Simulation summary

Within DFT-PBEsol, TiAuAl (#216) is found to have a ν_VRH of 0.305, a longitudinal wave velocity of the polycrystalline aggregate of 5.033 km s⁻¹, an aggregate shear-wave velocity V_S of 2.663 km s⁻¹ and a Debye temperature from elastic constants of 336.2 K.

LuRu2B2 (#139) was studied in SevenNet-l3i5 (machine-learned potential), where its ν_VRH equals 0.318, its longitudinal wave velocity of the polycrystalline aggregate equals 5.352 km s⁻¹, its aggregate shear-wave velocity V_S equals 2.763 km s⁻¹ and its Debye temperature from elastic constants equals 395.9 K.

MgS (F-43m) was studied in DFT-PBEsol, where its ν_VRH equals 0.359, its longitudinal wave velocity of the polycrystalline aggregate equals 6.313 km s⁻¹, its aggregate shear-wave velocity V_S equals 2.964 km s⁻¹ and its Debye temperature from elastic constants equals 351.7 K.

Within DFT-PBEsol, CsLiSeO4 (#216) is found to have a ν_VRH of 0.327, a longitudinal wave velocity of the polycrystalline aggregate of 3.950 km s⁻¹, an aggregate shear-wave velocity V_S of 2.004 km s⁻¹ and a Debye temperature from elastic constants of 249.3 K.

Ti2Mo2Rh (I4/mmm) was studied in DFT-PBEsol, where its ν_VRH equals 0.305, its longitudinal wave velocity of the polycrystalline aggregate equals 6.337 km s⁻¹, its aggregate shear-wave velocity V_S equals 3.355 km s⁻¹ and its Debye temperature from elastic constants equals 453.2 K.

NaCl-type ScAs was studied in PET-OMAD-S (machine-learned potential), where its ν_VRH equals 0.263, its longitudinal wave velocity of the polycrystalline aggregate equals 5.583 km s⁻¹, its aggregate shear-wave velocity V_S equals 3.165 km s⁻¹ and its Debye temperature from elastic constants equals 387.2 K.

TiIrRuCu (#47) was studied in DFT-PBEsol, where its ν_VRH equals 0.308, its longitudinal wave velocity of the polycrystalline aggregate equals 5.644 km s⁻¹, its aggregate shear-wave velocity V_S equals 2.971 km s⁻¹ and its Debye temperature from elastic constants equals 416.9 K.

Within DFT-PBEsol, Sc6Sn2O (#225) is found to have a ν_VRH of 0.322, a longitudinal wave velocity of the polycrystalline aggregate of 5.204 km s⁻¹, an aggregate shear-wave velocity V_S of 2.669 km s⁻¹ and a Debye temperature from elastic constants of 331.7 K.

Within DFT-PBEsol, LiCdCl3 (#221) is found to have a ν_VRH of 0.356, a longitudinal wave velocity of the polycrystalline aggregate of 4.290 km s⁻¹, an aggregate shear-wave velocity V_S of 2.029 km s⁻¹ and a Debye temperature from elastic constants of 227.1 K.

Within DFT-PBEsol, La2AgIn3 (P3m1) is found to have a ν_VRH of 0.253, a longitudinal wave velocity of the polycrystalline aggregate of 3.795 km s⁻¹, an aggregate shear-wave velocity V_S of 2.182 km s⁻¹ and a Debye temperature from elastic constants of 241.6 K.

ScAu4Al (#216) was studied in WC, where its ν_VRH equals 0.384, its longitudinal wave velocity of the polycrystalline aggregate equals 3.728 km s⁻¹, its aggregate shear-wave velocity V_S equals 1.617 km s⁻¹ and its Debye temperature from elastic constants equals 204.5 K.

Within DFT-PBEsol, AuCu2Al (#47) is found to have a ν_VRH of 0.411, a longitudinal wave velocity of the polycrystalline aggregate of 4.191 km s⁻¹, an aggregate shear-wave velocity V_S of 1.628 km s⁻¹ and a Debye temperature from elastic constants of 230.5 K.

SrCaSn (#216) was studied in DFT-PBEsol, where its ν_VRH equals 0.250, its longitudinal wave velocity of the polycrystalline aggregate equals 3.862 km s⁻¹, its aggregate shear-wave velocity V_S equals 2.229 km s⁻¹ and its Debye temperature from elastic constants equals 219.2 K.

Within DFT-PBEsol, SrLu2S4 (#227) is found to have a ν_VRH of 0.427.

Y2Rh6BC (#225) was studied in DFT-r2SCAN, where its ν_VRH equals 0.319, its longitudinal wave velocity of the polycrystalline aggregate equals 5.792 km s⁻¹, its aggregate shear-wave velocity V_S equals 2.986 km s⁻¹ and its Debye temperature from elastic constants equals 408.9 K.

Within DFT-HSE06, K2TiTaO6 (Fm-3m) is found to have a ν_VRH of 0.246, a longitudinal wave velocity of the polycrystalline aggregate of 7.862 km s⁻¹, an aggregate shear-wave velocity V_S of 4.561 km s⁻¹ and a Debye temperature from elastic constants of 652.0 K.